Q: What does DFT-PBEsol give for a single Ru adatom on I-covered Rh(111) (θ_I = 0.25 ML) (remark: functionals disagree on its spin; the added element's arrangement is assumed)?
A: The shortest distance to an Rh atom at the transition state of the lowest-barrier hop is 2.36 Å, the perpendicular height at the transition state for the most favourable hop, referenced to the clean surface's highest atom is -0.07 Å, the Bader partial charge at the lowest-barrier hop's transition state is 0.14 e and the adatom local spin magnetic moment, magnitude, by Hirshfeld analysis at the saddle of the minimum-barrier hop is 0.31 μ_B.